First-principles data

formula & case & theory & remark & result \\
\hline
decomposition of Si$_{3}$H$_{8}$* to SiH$_{3}$SiH$_{2}$* + SiH$_{3}$* on Cl-covered Co/Si-terminated CoSi(100) at 8.5 Cl/nm² & simulation cell of 1.17 nm² in the surface plane & r²SCAN+rVV10//rev-vdW-DF2 & the same calculation in rev-vdW-DF2 missed its lab check on clean surfaces' barriers; the surface itself rearranges; the layer rearranges into a higher form than its reference, and a lower one may exist; the energy of spin polarization is rev-vdW-DF2's; no saddle, and the path may rise further; the slab's lower magnetic state isn't used & energy of the proposed path's top above the separately adsorbed products 2.55 eV \\
*O$_{3}$ → *O$_{2}$ + *O on PF$_{3}$*-precovered Ru(0001), 2.9 PF$_{3}$* nm⁻² & simulation cell of 1.02 nm² in the surface plane & RPBE//rev-vdW-DF2 & an adsorbed state may be short-lived; no saddle was found on the path & energy of the proposed path's top above the separately adsorbed products 5.30 eV \\
surface reaction Si$_{2}$H$_{6}$* → SiH$_{3}$SiH$_{2}$* + H* over NiSi(111) (Ni/Si termination) at an iPr-amd coverage of 1.3 per nm² & 1.54 nm² cell, iPr-amd: N,N'-diisopropylacetamidinate & r²SCAN+rVV10//rev-vdW-DF2 & the same calculation in rev-vdW-DF2 missed its lab check on clean surfaces' barriers; the layer rearranges into a higher form than its reference, and a lower one may exist; the barrier may be far too high, as the top wasn't joined to the reactant; no saddle, as the path falls straight to the products & energy of the proposed path's top above the separately adsorbed products 1.66 eV \\
Al(CH$_{3}$)$_{3}$* → Al(CH$_{3}$)$_{2}$* + CH$_{3}$* on the (110) face of IrAl, Al/Ir-terminated, with 2.9 CH$_{2}$CHCH$_{2}$ nm⁻² preadsorbed & simulation cell of 1.02 nm² in the surface plane & r²SCAN+rVV10//rev-vdW-DF2 & the same calculation in rev-vdW-DF2 missed its lab check on clean surfaces' barriers; no saddle, as the path falls straight to the products & energy of the proposed path's top above the separately adsorbed products 0.66 eV; energy of the proposed path's top relative to the gas-phase reactant -1.71 eV \\
reaction SiH$_{2}$I$_{2}$* → SiHI$_{2}$* + H* on Si-terminated MnP-type RhSi(011) (axes b < a < c) precovered with 8.8 Cl per nm² & simulation cell of 1.58 nm² in the surface plane & RPBE//rev-vdW-DF2 & no saddle, and the path may rise further & energy of the proposed path's top above the separately adsorbed products 1.28 eV \\